crystal, system, method, remark, average ICOHP of the Cl-Ag bonds for added Cl coordinated to 3 Ag [eV], mean Cl-Ag bond order (ICOBI) for added Cl bonded to 3 Ag
"Ag(100) surface carrying 9.0 adsorbed chlorine atoms per nm², with no termination before adsorption", surface unit cell of 1.33 nm², r2SCAN+rVV10, "a rebuilt layer, which a real surface needn't reach; from a provisional projection", -1.15, 0.19